ωB97M-V/SMD//B3LYP-D4 gives the aqueous cleavage of the Si-O bond of Si(OSiH3)2(CH3)-OSiH3 (a cluster model of a low-k organosilicate) by water (helped by H2PO4⁻) (1 M etchant, 3 more waters treated explicitly, associative channel) (remark: this method missed its lab check) an in vacuo electronic energy contribution to the free energy of activation at 25 °C of -5.4 kJ mol⁻¹, a solvation part of ΔG_act (continuum model, T = 25 °C) of 29.4 kJ mol⁻¹, a zero-point vibrational energy (ZPVE) contribution to the Gibbs energy of activation at 25 °C of -1.5 kJ mol⁻¹, a thermal enthalpy component of the free energy barrier at 25 °C of -3.0 kJ mol⁻¹ and a contribution of the entropy of activation to ΔG‡ at 25 °C (−TΔS‡) of 65.2 kJ mol⁻¹.
ωB97M-V/SMD//B3LYP-D4 predicts that Ge–Ge bond scission by OH⁻ in water for the germanium model cluster GeF3–GeH3 (1 M etchant, 3 more waters treated explicitly, associative channel) (remark: this method missed its lab check; ωB97M-V's barriers for Ge and SiGe are far above those from measured etch rates) has an in vacuo electronic energy contribution to the free energy of activation at 25 °C of 170.2 kJ mol⁻¹, a solvation part of ΔG_act (continuum model, T = 25 °C) of -26.8 kJ mol⁻¹, a zero-point vibrational energy (ZPVE) contribution to the Gibbs energy of activation at 25 °C of -9.0 kJ mol⁻¹, a thermal enthalpy component of the free energy barrier at 25 °C of -3.6 kJ mol⁻¹ and a contribution of the entropy of activation to ΔG‡ at 25 °C (−TΔS‡) of 6.9 kJ mol⁻¹.
ωB97M-V/SMD//B3LYP-D4 predicts that the aqueous cleavage of the B-N bond of B(OH)2-NHB(NH2)2 (a cluster model of boron nitride) by HF with H3O⁺ (3 further explicit waters, etchant at 1 mol/L, its parts already together, associative path) (remark: this method missed its lab check) has an in vacuo electronic energy contribution to the free energy of activation at 25 °C of 33.0 kJ mol⁻¹, a solvation part of ΔG_act (continuum model, T = 25 °C) of -6.9 kJ mol⁻¹, a zero-point vibrational energy (ZPVE) contribution to the Gibbs energy of activation at 25 °C of 5.1 kJ mol⁻¹, a thermal enthalpy component of the free energy barrier at 25 °C of -4.5 kJ mol⁻¹ and a contribution of the entropy of activation to ΔG‡ at 25 °C (−TΔS‡) of 12.2 kJ mol⁻¹.
ωB97M-V/SMD//B3LYP-D4 gives the aqueous cleavage of the Si-C bond of SiF-CH2 at a corner of the cage Si4(CH2)6, whose other corners bear H (a cluster model of SiC) by water (associative mechanism, in pure water, 3 extra water molecules treated explicitly) (remark: this method missed its lab check) an in vacuo electronic energy contribution to the free energy of activation at 25 °C of 230.6 kJ mol⁻¹, a solvation part of ΔG_act (continuum model, T = 25 °C) of -73.6 kJ mol⁻¹, a zero-point vibrational energy (ZPVE) contribution to the Gibbs energy of activation at 25 °C of -6.7 kJ mol⁻¹, a thermal enthalpy component of the free energy barrier at 25 °C of 2.9 kJ mol⁻¹ and a contribution of the entropy of activation to ΔG‡ at 25 °C (−TΔS‡) of 37.0 kJ mol⁻¹.
ωB97M-V/SMD//B3LYP-D4 gives the cleavage of the Si–H bond in SiH3-H by aqueous HF (1 M etchant, 3 more waters treated explicitly, associative channel) (remark: this method missed its lab check) an in vacuo electronic energy contribution to the free energy of activation at 25 °C of 92.7 kJ mol⁻¹, a solvation part of ΔG_act (continuum model, T = 25 °C) of -56.6 kJ mol⁻¹, a zero-point vibrational energy (ZPVE) contribution to the Gibbs energy of activation at 25 °C of 8.4 kJ mol⁻¹, a thermal enthalpy component of the free energy barrier at 25 °C of -1.0 kJ mol⁻¹ and a contribution of the entropy of activation to ΔG‡ at 25 °C (−TΔS‡) of 40.0 kJ mol⁻¹.
ωB97M-V/SMD//B3LYP-D4 gives the aqueous oxidation of the Ge-Si bond of GeH2(SiH3)-SiH3 (a cluster model of SiGe) by HOCl (3 further explicit waters, etchant at 1 mol/L, one-step oxidation) (remark: this method missed its lab check; ωB97M-V's barriers for Ge and SiGe are far above those from measured etch rates) an in vacuo electronic energy contribution to the free energy of activation at 25 °C of 101.8 kJ mol⁻¹, a solvation part of ΔG_act (continuum model, T = 25 °C) of -53.5 kJ mol⁻¹, a zero-point vibrational energy (ZPVE) contribution to the Gibbs energy of activation at 25 °C of 2.7 kJ mol⁻¹, a thermal enthalpy component of the free energy barrier at 25 °C of 0.3 kJ mol⁻¹ and a contribution of the entropy of activation to ΔG‡ at 25 °C (−TΔS‡) of 51.7 kJ mol⁻¹.
ωB97M-V/SMD//B3LYP-D4 gives Si-Ge bond breaking by OH⁻(aq) in SiGe modeled as a Si(GeH3)(OH)2-GeH3 cluster (1 M etchant, 3 more waters treated explicitly, associative channel) (remark: this method missed its lab check; ωB97M-V's barriers for Ge and SiGe are far above those from measured etch rates) an in vacuo electronic energy contribution to the free energy of activation at 25 °C of 42.0 kJ mol⁻¹, a solvation part of ΔG_act (continuum model, T = 25 °C) of 7.9 kJ mol⁻¹, a zero-point vibrational energy (ZPVE) contribution to the Gibbs energy of activation at 25 °C of -3.9 kJ mol⁻¹, a thermal enthalpy component of the free energy barrier at 25 °C of -2.7 kJ mol⁻¹ and a contribution of the entropy of activation to ΔG‡ at 25 °C (−TΔS‡) of 5.9 kJ mol⁻¹.
ωB97M-V/SMD//B3LYP-D4 gives the aqueous cleavage of the Hf-O bond of Hf(OH)3-OY(OH)2(H2O) (a cluster model of doped or mixed HfO2) by F⁻ (3 further explicit waters, etchant at 1 mol/L, a path on which the metal first binds the new group) (remark: this method missed its lab check; the metal has fewer neighbors than in many solids, so may react far more easily than its film; the metal may hold too few waters; ωB97M-V's barriers on metals are below measured ones; forms with a further bridge, which can be much lower, were left out) an in vacuo electronic energy contribution to the free energy of activation at 25 °C of 24.5 kJ mol⁻¹, a solvation part of ΔG_act (continuum model, T = 25 °C) of 34.1 kJ mol⁻¹, a zero-point vibrational energy (ZPVE) contribution to the Gibbs energy of activation at 25 °C of -0.7 kJ mol⁻¹, a thermal enthalpy component of the free energy barrier at 25 °C of -1.5 kJ mol⁻¹ and a contribution of the entropy of activation to ΔG‡ at 25 °C (−TΔS‡) of 2.0 kJ mol⁻¹.
ωB97M-V/SMD//B3LYP-D4 predicts that the aqueous cleavage of the Si-O bond of Si(CH2Cl)(OH)2-OSiH3 (a cluster model of a low-k film or a silane's monolayer) by H3PO4 (1 M etchant, 3 more waters treated explicitly, associative channel) (remark: this method missed its lab check) has an in vacuo electronic energy contribution to the free energy of activation at 25 °C of -41.5 kJ mol⁻¹, a solvation part of ΔG_act (continuum model, T = 25 °C) of 54.4 kJ mol⁻¹, a zero-point vibrational energy (ZPVE) contribution to the Gibbs energy of activation at 25 °C of 4.2 kJ mol⁻¹, a thermal enthalpy component of the free energy barrier at 25 °C of -6.8 kJ mol⁻¹ and a contribution of the entropy of activation to ΔG‡ at 25 °C (−TΔS‡) of 71.7 kJ mol⁻¹.
ωB97M-V/SMD//B3LYP-D4 gives the aqueous oxidation of the Si-Ge bond of Si(GeH3)(OH)2-GeH3 (a cluster model of SiGe) by peracetic acid with HF (3 further explicit waters, etchant at 1 mol/L, its parts already together, multistep oxidation) (remark: this method missed its lab check; ωB97M-V's barriers for Ge and SiGe are far above those from measured etch rates) an in vacuo electronic energy contribution to the free energy of activation at 25 °C of 17.2 kJ mol⁻¹, a solvation part of ΔG_act (continuum model, T = 25 °C) of -2.2 kJ mol⁻¹, a zero-point vibrational energy (ZPVE) contribution to the Gibbs energy of activation at 25 °C of 7.4 kJ mol⁻¹, a thermal enthalpy component of the free energy barrier at 25 °C of -2.2 kJ mol⁻¹ and a contribution of the entropy of activation to ΔG‡ at 25 °C (−TΔS‡) of 61.3 kJ mol⁻¹.
ωB97M-V/SMD//B3LYP-D4 gives the aqueous cleavage of the Ga-N bond of Ga(OH)2(H2O)-NH2 (a cluster model of GaN) by HCl (3 further explicit waters, etchant at 1 mol/L, its parts already together, a path on which the metal first binds the new group) (remark: this method missed its lab check; the metal has fewer neighbors than in many solids, so may react far more easily than its film; the metal may hold too few waters; ωB97M-V's barriers on metals are below measured ones) an in vacuo electronic energy contribution to the free energy of activation at 25 °C of 24.5 kJ mol⁻¹, a solvation part of ΔG_act (continuum model, T = 25 °C) of 24.1 kJ mol⁻¹, a zero-point vibrational energy (ZPVE) contribution to the Gibbs energy of activation at 25 °C of -8.2 kJ mol⁻¹, a thermal enthalpy component of the free energy barrier at 25 °C of 0.0 kJ mol⁻¹ and a contribution of the entropy of activation to ΔG‡ at 25 °C (−TΔS‡) of -0.9 kJ mol⁻¹.
ωB97M-V/SMD//B3LYP-D4 gives the aqueous cleavage of the Si-O bond of SiF3-OB(OH)2 (a cluster model of borosilicate glass) by H3PO4 (3 further explicit waters, etchant at 1 mol/L, associative path) (remark: this method missed its lab check; rough, as its top isn't a saddle) an in vacuo electronic energy contribution to the free energy of activation at 25 °C of -127.7 kJ mol⁻¹, a solvation part of ΔG_act (continuum model, T = 25 °C) of 92.5 kJ mol⁻¹, a zero-point vibrational energy (ZPVE) contribution to the Gibbs energy of activation at 25 °C of 7.6 kJ mol⁻¹, a thermal enthalpy component of the free energy barrier at 25 °C of 0.3 kJ mol⁻¹ and a contribution of the entropy of activation to ΔG‡ at 25 °C (−TΔS‡) of 54.9 kJ mol⁻¹.
ωB97M-V/SMD//B3LYP-D4 gives the wet-etch reaction in which aqueous OH⁻ cleaves the P-O bond of PO(OH)2-OPO(OH)2 (a molecular model of phosphosilicate glass) (3 more waters included explicitly, 1 mol dm⁻³ etchant, proceeds dissociatively) (remark: this method missed its lab check) an in vacuo electronic energy contribution to the free energy of activation at 25 °C of 80.9 kJ mol⁻¹, a solvation part of ΔG_act (continuum model, T = 25 °C) of 43.9 kJ mol⁻¹, a zero-point vibrational energy (ZPVE) contribution to the Gibbs energy of activation at 25 °C of -5.6 kJ mol⁻¹, a thermal enthalpy component of the free energy barrier at 25 °C of 5.4 kJ mol⁻¹ and a contribution of the entropy of activation to ΔG‡ at 25 °C (−TΔS‡) of -13.8 kJ mol⁻¹.
ωB97M-V/SMD//B3LYP-D4 predicts that the combined attack of HF and H3O⁺ on a Si(OSiH3)2(OH)-OSiH3 cluster representing SiO2 with Si–O bond rupture in aqueous medium (reactants plus 3 explicit H2O, preformed etchant complex conc. 1 M, associative mechanism) (remark: this method missed its lab check) has an in vacuo electronic energy contribution to the free energy of activation at 25 °C of -18.3 kJ mol⁻¹, a solvation part of ΔG_act (continuum model, T = 25 °C) of 3.2 kJ mol⁻¹, a zero-point vibrational energy (ZPVE) contribution to the Gibbs energy of activation at 25 °C of 19.7 kJ mol⁻¹, a thermal enthalpy component of the free energy barrier at 25 °C of -4.2 kJ mol⁻¹ and a contribution of the entropy of activation to ΔG‡ at 25 °C (−TΔS‡) of 68.0 kJ mol⁻¹.
ωB97M-V/SMD//B3LYP-D4 gives the aqueous cleavage of the B-O bond of B(OH)2-OSi(OH)3 (a cluster model of borosilicate glass) by water (helped by ethylenediamine) (1 M etchant, 3 more waters treated explicitly, associative channel) (remark: this method missed its lab check) an in vacuo electronic energy contribution to the free energy of activation at 25 °C of 53.8 kJ mol⁻¹, a solvation part of ΔG_act (continuum model, T = 25 °C) of -8.5 kJ mol⁻¹, a zero-point vibrational energy (ZPVE) contribution to the Gibbs energy of activation at 25 °C of -1.2 kJ mol⁻¹, a thermal enthalpy component of the free energy barrier at 25 °C of -1.0 kJ mol⁻¹ and a contribution of the entropy of activation to ΔG‡ at 25 °C (−TΔS‡) of 1.7 kJ mol⁻¹.
ωB97M-V/SMD//B3LYP-D4 gives the wet-etch reaction in which aqueous F⁻ breaks the Si-Si bond of silicon modeled as a Si(OH)2F-SiH3 cluster (1 M etchant, 3 more waters treated explicitly, associative channel) (remark: this method missed its lab check) an in vacuo electronic energy contribution to the free energy of activation at 25 °C of 56.2 kJ mol⁻¹, a solvation part of ΔG_act (continuum model, T = 25 °C) of 4.9 kJ mol⁻¹, a zero-point vibrational energy (ZPVE) contribution to the Gibbs energy of activation at 25 °C of -9.2 kJ mol⁻¹, a thermal enthalpy component of the free energy barrier at 25 °C of 0.4 kJ mol⁻¹ and a contribution of the entropy of activation to ΔG‡ at 25 °C (−TΔS‡) of -1.9 kJ mol⁻¹.
ωB97M-V/SMD//B3LYP-D4 predicts that the aqueous cleavage of the Si-N bond of Si(SiH3)(NH2)2-NHSiH3 (a cluster model of silicon-rich nitride) by HF with H3O⁺ (3 further explicit waters, etchant at 1 mol/L, its parts already together, associative path) (remark: this method missed its lab check; probably overstates the barrier, as another protonated group would leave first; ωB97M-V's Si-N barriers are far below those from measured etch rates) has an in vacuo electronic energy contribution to the free energy of activation at 25 °C of 51.6 kJ mol⁻¹, a solvation part of ΔG_act (continuum model, T = 25 °C) of -12.5 kJ mol⁻¹, a zero-point vibrational energy (ZPVE) contribution to the Gibbs energy of activation at 25 °C of -9.1 kJ mol⁻¹, a thermal enthalpy component of the free energy barrier at 25 °C of -4.8 kJ mol⁻¹ and a contribution of the entropy of activation to ΔG‡ at 25 °C (−TΔS‡) of 10.2 kJ mol⁻¹.
ωB97M-V/SMD//B3LYP-D4 gives the aqueous cleavage of the Si-O bond of Si(CH2NH2)(OH)2-OSiH3 (a cluster model of a low-k film or a silane's monolayer) by HF (3 further explicit waters, etchant at 1 mol/L, associative path) (remark: this method missed its lab check) an in vacuo electronic energy contribution to the free energy of activation at 25 °C of 22.8 kJ mol⁻¹, a solvation part of ΔG_act (continuum model, T = 25 °C) of 15.9 kJ mol⁻¹, a zero-point vibrational energy (ZPVE) contribution to the Gibbs energy of activation at 25 °C of 1.8 kJ mol⁻¹, a thermal enthalpy component of the free energy barrier at 25 °C of -3.1 kJ mol⁻¹ and a contribution of the entropy of activation to ΔG‡ at 25 °C (−TΔS‡) of 10.1 kJ mol⁻¹.
ωB97M-V/SMD//B3LYP-D4 gives the aqueous cleavage of the Si-O bond of SiF2-O in the ring SiF2O(SiH2O) (a cluster model of strained SiO2) by HF (3 further explicit waters, etchant at 1 mol/L, associative path) (remark: this method missed its lab check; rough, as its top isn't a saddle) an in vacuo electronic energy contribution to the free energy of activation at 25 °C of -22.3 kJ mol⁻¹, a solvation part of ΔG_act (continuum model, T = 25 °C) of 6.9 kJ mol⁻¹, a zero-point vibrational energy (ZPVE) contribution to the Gibbs energy of activation at 25 °C of 2.6 kJ mol⁻¹, a thermal enthalpy component of the free energy barrier at 25 °C of 2.7 kJ mol⁻¹ and a contribution of the entropy of activation to ΔG‡ at 25 °C (−TΔS‡) of 43.1 kJ mol⁻¹.
ωB97M-V/SMD//B3LYP-D4 gives the aqueous oxidation of the Si-C bond of Si(OH)3-CH2SiH3 (a cluster model of SiC or SiCO) by peracetic acid (3 further explicit waters, etchant at 1 mol/L, multistep oxidation) (remark: this method missed its lab check; probably too high, as this functional overestimates saddles with a long O-O bond) an in vacuo electronic energy contribution to the free energy of activation at 25 °C of 92.1 kJ mol⁻¹, a solvation part of ΔG_act (continuum model, T = 25 °C) of -2.9 kJ mol⁻¹, a zero-point vibrational energy (ZPVE) contribution to the Gibbs energy of activation at 25 °C of 8.0 kJ mol⁻¹, a thermal enthalpy component of the free energy barrier at 25 °C of -2.5 kJ mol⁻¹ and a contribution of the entropy of activation to ΔG‡ at 25 °C (−TΔS‡) of 60.9 kJ mol⁻¹.
ωB97M-V/SMD//B3LYP-D4 gives the aqueous cleavage of the B-O bond of B(OH)2-OSi(OH)3 (a cluster model of borosilicate glass) by NH3 (3 further explicit waters, etchant at 1 mol/L, associative path) (remark: this method missed its lab check) an in vacuo electronic energy contribution to the free energy of activation at 25 °C of 31.9 kJ mol⁻¹, a solvation part of ΔG_act (continuum model, T = 25 °C) of -11.5 kJ mol⁻¹, a zero-point vibrational energy (ZPVE) contribution to the Gibbs energy of activation at 25 °C of 16.4 kJ mol⁻¹, a thermal enthalpy component of the free energy barrier at 25 °C of -6.3 kJ mol⁻¹ and a contribution of the entropy of activation to ΔG‡ at 25 °C (−TΔS‡) of 66.9 kJ mol⁻¹.
ωB97M-V/SMD//B3LYP-D4 predicts that acidic In–N hydrolysis (cluster: In(OH)2(H2O)-NHIn(OH)2(H2O), model for: InN, etchant: aq. H3O⁺) (hydrolysis in 1 M etchant with 3 extra explicit solvent waters) (remark: this method missed its lab check; the metal has fewer neighbors than in many solids, so may react far more easily than its film; the metal may hold too few waters; ωB97M-V's barriers on metals are below measured ones; forms with a further bridge, which can be much lower, were left out) has an in vacuo electronic energy contribution to the free energy of activation at 25 °C of 81.8 kJ mol⁻¹, a solvation part of ΔG_act (continuum model, T = 25 °C) of -4.7 kJ mol⁻¹, a zero-point vibrational energy (ZPVE) contribution to the Gibbs energy of activation at 25 °C of -3.3 kJ mol⁻¹, a thermal enthalpy component of the free energy barrier at 25 °C of -2.7 kJ mol⁻¹ and a contribution of the entropy of activation to ΔG‡ at 25 °C (−TΔS‡) of 6.0 kJ mol⁻¹.
ωB97M-V/SMD//B3LYP-D4 predicts that hydrolysis of the Ge–O bond in the GeO2 cluster model GeCl(OH)2-OGeH3 by H2O in aqueous solution (associative mechanism, in pure water, 3 extra water molecules treated explicitly) (remark: this method missed its lab check) has an in vacuo electronic energy contribution to the free energy of activation at 25 °C of -40.4 kJ mol⁻¹, a solvation part of ΔG_act (continuum model, T = 25 °C) of 16.5 kJ mol⁻¹, a zero-point vibrational energy (ZPVE) contribution to the Gibbs energy of activation at 25 °C of 6.2 kJ mol⁻¹, a thermal enthalpy component of the free energy barrier at 25 °C of -0.9 kJ mol⁻¹ and a contribution of the entropy of activation to ΔG‡ at 25 °C (−TΔS‡) of 46.8 kJ mol⁻¹.
ωB97M-V/SMD//B3LYP-D4 predicts that the scission of the Si-N bond of Si(NH2)(OH)2-NH2 (a Si3N4 model cluster) by HF2⁻ in aqueous solution (1 M etchant, 3 more waters treated explicitly, associative channel) (remark: this method missed its lab check; ωB97M-V's Si-N barriers are far below those from measured etch rates) has an in vacuo electronic energy contribution to the free energy of activation at 25 °C of -36.3 kJ mol⁻¹, a solvation part of ΔG_act (continuum model, T = 25 °C) of -2.8 kJ mol⁻¹, a zero-point vibrational energy (ZPVE) contribution to the Gibbs energy of activation at 25 °C of 22.8 kJ mol⁻¹, a thermal enthalpy component of the free energy barrier at 25 °C of -3.0 kJ mol⁻¹ and a contribution of the entropy of activation to ΔG‡ at 25 °C (−TΔS‡) of 57.4 kJ mol⁻¹.